crystal; symmetry; system; method; remark; result
ordered CoAs0.25Sb0.75; Pmm2; neutral interstitial As, 32-atom cell; r2SCAN meta-GGA; doubtful: a label or description may not fit the structure that was computed; DOS within ~0.4 eV of EF 0.617 states/eV per atom
Pt2BaP; I41/amd; As at the P position, 1 in 8; DFT (PBEsol); -; DOS within ~0.4 eV of EF 0.382 states/eV per atom
Rh5NiAl4; P4/mmm; neutral Al vacancy (8-fold site), 40-atom cell; r2SCAN meta-GGA; -; "DOS within ~0.4 eV of EF 0.401 states/eV per atom; spin polarization ratio near the Fermi energy -38.54 %; largest single-site spin moment (m_max) 1.125 μB"
SnHfSe2Te2; P-3m1; Ta at the Hf position, 1 in 4; DFT-LDA; -; DOS within ~0.4 eV of EF 0.266 states/eV per atom
Pd2MgAs; Pnma; neutral Pd on the Mg site, 32-atom cell; HSE12; -; DOS within ~0.4 eV of EF 0.259 states/eV per atom
Al4TaTi; Cmcm; -; r2SCAN+SOC; -; DOS within ~0.4 eV of EF 0.405 states/eV per atom
RuNb4; R-3m; -; revTPSS; -; DOS within ~0.4 eV of EF 0.687 states/eV per atom
Al2Pd; Fm-3m; Ru at the Pd position, 1 in 16; r2SCAN meta-GGA; -; DOS within ~0.4 eV of EF 0.360 states/eV per atom
MoNiAl10; R-3; Fe substituting for Ni, 1 in 4; vdW-DF; -; DOS within ~0.4 eV of EF 0.488 states/eV per atom
BaPdSi3; I4mm; Sb substituting for Si (5-fold site), 1 in 15; HSE06 hybrid DFT; -; DOS within ~0.4 eV of EF 0.284 states/eV per atom
WPt14Pd; P4/mmm; neutral Pd-on-Pt antisite (site 3 of 5), 32-atom cell; HSE06 hybrid DFT; -; DOS within ~0.4 eV of EF 0.892 states/eV per atom
ordered Sn0.5Si1.5GeC; P3m1; neutral Sn vacancy defect (site 2 of 2), 48-atom cell; HSE06 hybrid DFT; -; DOS within ~0.4 eV of EF 0.119 states/eV per atom
Co2RuTa; I4/mmm; neutral Ru vacancy defect, 32-atom cell; HISS; -; DOS within ~0.4 eV of EF 0.596 states/eV per atom
Mo2Ta3; R-3m; -; HSE12; -; DOS within ~0.4 eV of EF 0.593 states/eV per atom
PtCu2Ni4; P-1; -; r2SCAN+rVV10; -; "DOS within ~0.4 eV of EF 0.974 states/eV per atom; spin polarization ratio near the Fermi energy -64.82 %; largest single-site spin moment (m_max) 0.706 μB"
Zr2Ta2WC5; C2/m; neutral H interstitial, 30-atom cell; rev-vdW-DF2; -; DOS within ~0.4 eV of EF 0.269 states/eV per atom